HSE06 hybrid DFT predicts that the vacancy-calcium pair (V_O–Ca_Hf) in m-hafnium oxide (charge +1, spin 1/2, on the O site with 3 Hf at a mean 2.08 Å, about C1 symmetry, nucleus: Hf with 7 O at 2.02 to 2.24 Å, 2.12 Å from the atom with the most spin) (remark: this charge is never the stable one; the isotropic part lacks core polarization) has a smallest-magnitude principal value of the ¹⁷⁷Hf hyperfine tensor of -17.4 MHz, a ¹⁷⁷Hf A-tensor eigenvalue of intermediate magnitude of -18.2 MHz and a largest-magnitude principal value of the ¹⁷⁷Hf hyperfine tensor of -19.7 MHz.